DFT results

Task: estimate the DFT-r2SCAN result for tetragonal DyRh2P2 (space group P4/nmm).
Answer: D_calc 9.02 g/cm3, energy relative to competing phases 61 meV/atom and DOS at the Fermi level 0.43 per eV per atom

Q: What does DFT-r2SCAN give for orthorhombic Ba2CaPt4Bi4 (space group Immm)?
A: The D_calc is 10.31 g/cm3, the crystal binding energy relative to isolated atoms is 4.17 eV atom⁻¹ and the DOS at the Fermi level is 0.334 per eV per atom.